Calculated properties

crystal  case  method  remark  smallest-magnitude principal value of the ¹⁷⁷Hf hyperfine tensor [MHz]  intermediate-magnitude principal value of the ¹⁷⁷Hf hyperfine tensor [MHz]  largest-magnitude principal value of the ¹⁷⁷Hf hyperfine tensor [MHz]
baddeleyite-type hafnia  niobium–silicon complex (Nb(Hf)–Si(Hf)), charge -1, spin 1, about C1 symmetry, nucleus: Hf with 7 O at 2.04 to 2.27 Å, 3.3 Å from the atom with the most spin  HSE  hardly checked against measurements for such a metal; the isotropic part lacks core polarization  3.57  3.90  4.21